Calculated properties

| Formula | Symmetry | System | Theory | Remark | Result |
|---|---|---|---|---|---|
| ordered Sn0.25Ge0.75Se | Pm, no. 6 | +1.5% [010] uniaxial strain | DFT (LDA) | - | E_strained − E_unstrained 0.975 meV per atom; uniaxial stress (tension positive) 0.978 GPa |
| WTiMoS6 | - | 2D form, uniaxial strain of -1% in the sheet plane, transverse to the shortest primitive vector | CHGNet 0.3.0 (machine-learned potential) | - | E_strained − E_unstrained 0.595 meV per atom; σ_2D (uniaxial, tensile positive) -0.656 N/m |
| Co2NiSi6 | P-3m1, no. 164 | -1% biaxial strain parallel to (0001) | DFT-PBEsol | doubtful | E_strained − E_unstrained 2.790 meV per atom |
| wurtzite InAs | P63mc | +2.25% shear strain between [1-100] and [11-20] | PET-MAD-S 1.6 (machine-learned potential) | - | E_strained − E_unstrained 1.050 meV per atom; τ 0.548 GPa |
| CdZnSeTe | P3m1 | +1.5% biaxial strain in the (10-10) plane | Stillinger-Weber (force field) | - | E_strained − E_unstrained 3.897 meV per atom; average of the two in-plane principal stresses (tension taken as positive) 1.467 GPa |
| α-gallium oxide | - | +3% biaxial strain parallel to (0001) | DFT-PBEsol | doubtful | E_strained − E_unstrained 22.58 meV per atom |
| BaZnOS | Cmcm | -3% uniaxial strain along [100] | DFT (LDA) | - | E_strained − E_unstrained 6.154 meV per atom; uniaxial stress (tension positive) -3.564 GPa |
| RuGe | Pm-3m | +2.4% uniaxial strain along [001], other dimensions held | DFT-PBEsol | doubtful | E_strained − E_unstrained 9.764 meV per atom |